Simulation summary

Crystal, Symmetry, Case, Theory, Result
SmTcIrP2, No. 129, (001) surface, "learned potential, on a structure that it relaxed and DFT didn't", "ΔE_N* (MLFF energy and relaxation, not DFT-relaxed) 0.56 eV; ΔE_O* (MLFF energy and relaxation, not DFT-relaxed) -0.79 eV; nitrogen adsorption energy minus oxygen adsorption energy from a machine-learning force field (MLFF), on an MLFF-optimised structure not optimised by DFT 1.35 eV"
Pr2Co2B2Cl, No. 115, -, DFT (r2SCAN), cell volume per atom 17.5 Å^3/atom